{"compound": "initially adsorbate-free W(110) slab with H added at an areal density of 10.6 nm⁻²", "system": "recoil ejection of WH from the surface, kick along the outward normal to the group WH as a whole with ligands that it shared with its neighbours, which has 10 W-W, 2 W-H and 2 H-W bonds to the surface and whose W lies 1.06 Å below the highest atom, 0.85 nm² cell at 0 K, one trajectory after a recoil of 11.46 eV", "method": "r²SCAN molecular dynamics", "polar angle of the outgoing velocity as the W comes free [deg]": 28, "kinetic energy of W parallel to the surface at the moment of escape [eV]": 0.16, "instantaneous kinetic energy of the substrate atoms as the W breaks clear [eV]": 0.69, "max. displacement in the slab as the W gets clear [Å]": 0.37}
{"compound": "a bilayer of GaSe-type GaInS2 (S-In-Ga-S from the bottom) on SnS2 midway between AbC AccA and AbC BaaB stacking", "system": "sites lettered from the bottom, anions in capitals, strained to a common lattice", "method": "optB86b-vdW", "remark": "not checked against measurements", "energy relative to AbC AccA stacking [meV per unit cell]": 18.99, "interlayer separation measured between the facing planes of atoms [Å]": 3.118, "potential step ΔV (upper minus lower vacuum) [mV]": 389.4}
{"compound": "clean (110)-oriented RuAl surface", "system": "C atom (in C10H9Co2O4; bonded to O and Co, and to 2 Ru and Al of the surface) of reacted dicobalt hexacarbonyl tert-butylacetylene (split into C10H9Co2O4 (on Al and Ru), 2 × CO (on Ru) and H (on Ru)), coverage 1.00 per nm²", "method": "PBEsol ΔSCF on r²SCAN+rVV10 geometries", "remark": "not checked against measurements; other products may be lower", "core-level C 1s binding-energy shift (relative to C bonded to O and Co in gaseous CCTBA, a mean over 6 such atoms, after adding the adsorbate-free surface's work function) [eV]": -2.85}
{"compound": "argutite (GeO2)", "system": "Zn-for-Ge substitution, charge -1, spin 1/2, about D2h symmetry, nucleus: Ge with 6 O at 1.87 to 1.91 Å, 5.74 Å from the atom with the most spin, mean of 2 alike", "method": "r²SCAN on HSE06 geometries", "⁷³Ge NQCC (eQV_zz/h) [MHz]": 17.0, "Voronoi atomic spin population ρ [electrons]": 0.000}